ordered Hf$_{0.5}$Ti$_{1.5}$CoAu (space group Cm) was studied in r2SCAN, where its density of states within about 0.4 eV of the Fermi level equals 0.754 states/eV per atom.
Within SCAN, HfSnSe$_{2}$Te$_{2}$ (space group Pm) (-2% (001) biaxial strain) is found to have a density of states within about 0.4 eV of the Fermi level of 0.254 states/eV per atom.
Ba$_{3}$Mg$_{6}$Pt$_{3}$Ag$_{2}$Au (space group Fmm2) (-1.5% (010) biaxial strain) was studied in HSE12s (remark: doubtful: the average over energy may be far from the value at the Fermi level itself, and can even change the other way), where its density of states within about 0.4 eV of the Fermi level equals 0.385 states/eV per atom.
Within HSE06, In$_{8}$N$_{3}$As$_{4}$Bi (space group P3m1) is found to have a density of states within about 0.4 eV of the Fermi level of 0.096 states/eV per atom.